Computed values

formula, system, theory, remark, E_VBM − E_vac of the slab [eV], vacuum-aligned CBM energy of the slab [eV]
Si(111):H (one H atop each top-layer Si atom) at an added H coverage of 10.4 per nm², 1.15 nm² cell, r2SCAN+rVV10, "a rebuilt layer, which a real surface needn't reach; this method missed its lab check on level shifts", -4.95, -3.48